Within PBEsol, AlB2-type ZrB2 (P6/mmm) is found to have a resistivity times mean free path, ρλ (along c) of 24.13 10⁻¹⁶ Ω m².
TiAuZn (P63/mmc) was studied in r2SCAN, where its resistivity times mean free path, ρλ (along c) equals 8.238 10⁻¹⁶ Ω m².
Within r2SCAN, tetragonal Mg3Au2Ag (P4/mmm, #123) is found to have a resistivity times mean free path, ρλ (along c) of 10.61 10⁻¹⁶ Ω m².
Within PBEsol, LaPt2CuSi2 (P-3m1) (on the lattice of LaPt2PdSi2) is found to have a resistivity times mean free path, ρλ (along c) of 19.56 10⁻¹⁶ Ω m².
RhCuAl (P-3m1) was studied in r2SCAN, where its resistivity times mean free path, ρλ (along c) equals 11.04 10⁻¹⁶ Ω m².
Within r2SCAN, tetragonal CaZrSb (P4/nmm, #129) is found to have a resistivity times mean free path, ρλ (along c) of 902.5 10⁻¹⁶ Ω m².
trigonal CaScCu2Si2 (P-3m1, #164) (lattice parameters set to CaScCu2Ga2 values) was studied in PBEsol, where its resistivity times mean free path, ρλ (along c) equals 54.11 10⁻¹⁶ Ω m².
Within PBEsol, tetragonal Mg2Y3Ag (P4/mmm, #123) (lattice parameters set to Mg2Sc3Ag values) is found to have a resistivity times mean free path, ρλ (along c) of 24.93 10⁻¹⁶ Ω m².